Computed values

Crystal, Symmetry, Case, Functional, Result
SrKSb, P4/nmm, -, PBEsol, "elastic tensor component C33 28.70 GPa; elastic tensor component C44 3.07 GPa; median of the energy distribution of optical transitions 3.102 eV; VRH Poisson's ratio 0.333; speed of sound (longitudinal, polycrystalline) 2.745 km/s; polycrystalline shear wave velocity 1.373 km/s"
GaY₂Sc₂N₅, R3̄m, lattice parameters set to Sc₂In₂GaN₅ values, r2SCAN, "elastic tensor component C33 460.1 GPa; elastic tensor component C44 145.3 GPa; VRH Poisson's ratio 0.269; speed of sound (longitudinal, polycrystalline) 8.579 km/s; polycrystalline shear wave velocity 4.819 km/s; Debye temperature from elastic constants 708.1 K"
VLi₃SSe₃, R3m, -, r2SCAN, "elastic tensor component C33 15.81 GPa; elastic tensor component C44 9.70 GPa; VRH Poisson's ratio 0.291; speed of sound (longitudinal, polycrystalline) 2.704 km/s; polycrystalline shear wave velocity 1.468 km/s; Debye temperature from elastic constants 159.3 K"
InYOTe₂, P4/nmm, -, r2SCAN, "elastic tensor component C33 37.70 GPa; elastic tensor component C44 11.83 GPa; VRH Poisson's ratio 0.306; speed of sound (longitudinal, polycrystalline) 3.225 km/s; polycrystalline shear wave velocity 1.705 km/s; Debye temperature from elastic constants 190.2 K"